Computed values

MgO, complex of a boron substitutional on magnesium and a magnesium vacancy (B_Mg–V_Mg), ground-state configuration in each charge state
functional: DD-r2SCAN
remark: not checked against measurements
relaxation volume in charge state 0: 1.3 Å³

monoclinic HfO₂ in #14, complex of a fluorine interstitial and a hydrogen interstitial (Fᵢ–Hᵢ), charge -1, spin 1/2, about C1 symmetry, nucleus: F with 3 Hf at 2.10 to 2.49 Å and 2 O at 2.25 Å, part of the defect, 3.45 Å from the atom with the most spin
functional: PBEsol on HSE06 geometries
remark: this charge is never the stable one; in a test radical the isotropic part was over 25% off the all-electron value
¹⁹F isotropic hfc constant: 2.87 MHz
anisotropic ¹⁹F hyperfine constant b (A∥ = a + 2b): 2.62 MHz

Ge–O bond cleavage in Ge(OH)₂F-OSiH₃ (a cluster model of SiGe oxide) by aqueous OH⁻, associative pathway, 3 additional explicit waters, etchant concentration 1 mol/L
functional: r2SCAN-D4/SMD//B3LYP-D4
remark: this method missed its lab check; the change with temperature is unreliable
decadic logarithm of the Eyring–Polanyi rate per bond in s⁻¹ at 80 °C with etchant at 1 mol dm⁻³: 6.1

gas-phase dipolar dissociation e⁻ + BH(AsH₃) → BH⁻ + AsH₃⁺ + e⁻
functional: B2GP-PLYP-D3(BJ)//ωB97X-D3(BJ)
remark: not checked against measurements; a ground state's spin is unsure; a species has a lower, rearranged form; the neutral has a lower form
thermochemical threshold at 0 K: 9.90 eV

gaseous BH2⁻, triplet, anion of: boron dihydride
functional: ωB97X-D3(BJ)
remark: a ground state's spin is unsure
ω_1 (harmonic, 3 modes in ascending order): 937 cm⁻¹
ω_2 (harmonic, 3 modes in ascending order): 2461 cm⁻¹
ω_3 (harmonic, 3 modes in ascending order): 2608 cm⁻¹

a-InGaZnO (In:Ga:Zn = 2:1:2), In atom (bonded to 6 O; 3.78 Å from the defect) at an O vacancy holding one H (charge +1; as H on metal; the missing O was bonded to 1 In, 1 Ga and 1 Zn; nearest metals Ga at 1.6 Å, Zn at 2.0 Å, In at 2.4 Å, Zn at 3.5 Å and Zn at 3.7 Å)
functional: DFT (r2SCAN)
remark: not checked against measurements; a learned potential made the glass; without the cell's charged background, about 0.2 eV higher per unit of positive charge; with the core hole its sign may differ
initial-state ΔBE(In 1s) vs. the In mean in the defect-free film: -0.15 eV
ΔEB(In 1s, initial state) with respect to the same site in the defect-free cell: -0.07 eV

a-InGaZnO (In:Ga:Zn = 3:1:1), O atom (bonded to 2 In and 1 Ga; 3.62 Å from the defect) at an O vacancy holding one H (charge -1; as H on metal; the missing O was bonded to 2 In and 1 Zn; nearest metals In at 1.6 Å, In at 2.1 Å, In at 2.2 Å, Zn at 2.6 Å and Zn at 3.1 Å)
functional: DFT (r2SCAN)
remark: not checked against measurements; a learned potential made the glass; it may ionize in a larger cell; metals trap two of the electrons, and in HSE06 such forms are almost never as stable as charge +1; without the cell's charged background, about 0.2 eV higher per unit of positive charge; with the core hole its sign may differ
initial-state ΔBE(O 1s) vs. the O mean in the defect-free film: -0.26 eV
ΔEB(O 1s, initial state) with respect to the same site in the defect-free cell: 0.16 eV

gas-phase reaction Al(N(CH3)2)2Br → AlH(N(CH3)2)Br + CH3NCH2
functional: r2SCAN-D4//PBE0-D3(BJ)
remark: the same calculation in ωB97M-V missed its lab check on main-group barriers; the saddle lies below the separated products
activation enthalpy of an individual reaction step at 298 K: 159.3 kJ mol⁻¹

bare Ru(0001) versus amorphous Si3N4 with 4.3 NH2 and 4.3 NH per nm², initial uptake of tricarbonyl(2,3-dimethylbutadiene)ruthenium after the inhibitor acetic acid (100 Pa; a full layer wherever it stays), precursor at 10 Pa
functional: transition-state theory on r2SCAN+rVV10 (no better than guessing on published processes)
remark: this method missed its lab check on sticking probabilities; first steps on ideal surfaces, not a film's selectivity; one patch of a glass that a learned potential made; the slab has a lower form; this approach missed its lab check on selectivity; uptake on Ru(0001) is rough; uptake on Si3N4 may be too low
base-10 logarithm of the uptake rate on Ru(0001) relative to Si₃N₄ at 150 °C: -11.0
base-10 logarithm of the uptake rate on Ru(0001) relative to Si₃N₄ at 250 °C: -8.8
base-10 logarithm of the uptake rate on Ru(0001) relative to Si₃N₄ at 350 °C: -6.9

reaction star-C4* → CCC* + C* on Si-terminated tetragonal WSi2(112), star-C4: three bare carbon atoms around a fourth
functional: harmonic transition-state theory on rev-vdW-DF2
remark: this method missed its lab check on barriers; the surface itself rearranges
log10 k_fwd (s⁻¹) at 200 °C: 5.5
log10 k_fwd (s⁻¹) at 300 °C: 7.0
log10 k_fwd (s⁻¹) at 400 °C: 8.0
log₁₀(k_−1/s⁻¹), reverse step, per site with θ = 1 for each reacting adsorbate, T = 300 °C: 2.9

PO* → O* + P* on Rh(211)
functional: harmonic transition-state theory on r2SCAN+rVV10//rev-vdW-DF2
remark: the same calculation in rev-vdW-DF2 missed its lab check on barriers; the slab's lower magnetic state isn't used
log10 k_fwd (s⁻¹) at 200 °C: 1.1
log10 k_fwd (s⁻¹) at 300 °C: 3.1
log10 k_fwd (s⁻¹) at 400 °C: 4.5
log₁₀(k_−1/s⁻¹), reverse step, per site with θ = 1 for each reacting adsorbate, T = 300 °C: 2.8

OH-terminated amorphous InGaZnO₄ (6.9 OH nm⁻²), reacted MoO2Cl2 (split into ClMoO2 (on O) and Cl (on Ga)), surface coverage 0.86 nm⁻²
functional: r2SCAN on r2SCAN+rVV10 geometries
remark: one small patch, and a learned potential made the glass; the surface is metastable, as it has a lower form; other products may be lower
change in the vacuum energy level from the adsorbate-free to the adsorbate-covered surface: 0.56 eV

Si-terminated MnP-type RhSi(011) with Ru substituted for one Rh atom 3.3 Å below the surface, b < a < c setting
functional: rev-vdW-DF2
perpendicular height of ruthenium measured from the outermost atoms of the clean surface: -3.31 Å
distance of Ru from the ideal lattice position: 0.04 Å
nearest-neighbor Ru–Si distance: 2.40 Å
nearest-neighbor Ru–Rh distance: 2.86 Å
Bader effective charge of Ru: -0.70 e
maximum atomic displacement d_max in the host: 0.11 Å

CHNH₂(a) → CHNH(a) + H(a) on Ti₅Si₃(0001)-Si/Ti
functional: harmonic transition-state theory on r2SCAN+rVV10//rev-vdW-DF2
remark: the same calculation in rev-vdW-DF2 missed its lab check on barriers; run without spin, with rev-vdW-DF2's change with spin added; the program warned about an electronic state
log10 k_fwd (s⁻¹) at 200 °C: 1.3
log10 k_fwd (s⁻¹) at 300 °C: 3.4
log10 k_fwd (s⁻¹) at 400 °C: 4.8
log₁₀(k_−1/s⁻¹), reverse step, per site with θ = 1 for each reacting adsorbate, T = 300 °C: -13.1

BF₃ adsorption on fluorinated rutile-phase TiO₂(110) (5.2 F_t and 5.2 F_br per nm²), 0.87 intact molecules per nm²
functional: RPBE-D3//r2SCAN+rVV10
remark: not checked against measurements; depends on the slab's thickness; the surface is metastable, as it has a lower form
adsorption energy E_ads (negative = exothermic): -0.16 eV

reactant complex of the gas-phase ligand exchange Pt(CH3)3Cp + BH3 → PtH(CH3)2Cp + BH2CH3, in the singlet electronic state
functional: ωB97X-D3(BJ)
entropy minus the summed entropies of the isolated reactants, all at 1 bar and 298 K: -166.3 J/(mol K)
C···B separation in the additional bonding contact between the reactants: 1.66 Å
Mayer bond order of the additional C–B bond between the two reactants: 0.82
total Hirshfeld charge of the reactant 1 fragment: 0.34 e